Computed values

Crystal  Symmetry  Functional  Remark  Result
tetragonal AuNi$_2$In$_2$ intermetallic  I4mm  LDA  -  D(E) averaged from about 0.2 eV below to about 0.2 eV above E$_F$ 0.877 states/eV per atom
PtPd3Ga4  R3  SevenNet-l3i5 (machine-learned potential)  without LO-TO splitting  highest phonon wavenumber at q = 0 (without LO–TO splitting) 218 cm-1
monoclinic Hf$_2$W intermetallic  C2/m  LDA  doubtful: it includes the strain energy of another functional's geometry  formation enthalpy 0.03 eV per atom
triclinic Mg$_3$PbZn$_2$S$_6$ (magnesium lead zinc sulfide)  P1  PBEsol0  -  computed energy band gap 3.22 eV